BEEF-vdW gives Fe<sub>6</sub>IrPtAl<sub>8</sub> (space group I4/mmm, no. 139) (remark: doubtful: it includes the strain energy of another functional's geometry) a ΔE<sub>mix</sub> vs. P4/mmm Fe<sub>3</sub>PtAl<sub>4</sub> and P4/mmm Fe<sub>3</sub>IrAl<sub>4</sub> of -1.914 meV/atom.